| Compound | Case | Theory | Remark | d_min(Zr_ads-F_surf) [Å] | d_min(Cl_ads-Al_surf) [Å] | Largest Zr-Cl bond length change, adsorbed minus free molecule [Å] |
|---|---|---|---|---|---|---|
| ZrCl4 on F-passivated α-Al2O3(1-102) with 8.2 terminal and 8.2 bridging F per nm² | coverage 0.82 per nm², intact | r²SCAN+rVV10 | partly dissociated, with a bond stretched by over 18%; the surface is metastable, as it has a lower form; a bond of the surface opens | 2.23 | 2.15 | 0.537 |